Calculated properties

Calculations on ScIn2GaN4 (Cm) (-1.5% biaxial (001) strain at constant perpendicular cell length) with PBEsol yield a strain energy of 7.071 meV per atom and a ⟨σ∥⟩ (tension positive) of -5.289 GPa.